Simulation summary

Task: estimate the DFT-r2SCAN result for Gd₃InS₆ in Pnnm, orthorhombic.
Answer: electron density of states mass 0.82 m_e, effective density of conduction states at 300 K 1.9e+19 per cm³, distance to the next conduction band of its spin 0.00 eV, hole mass 1.7 m_e, hole density of states mass 2.7 m_e and effective density of valence states at 300 K 1.1e+20 per cm³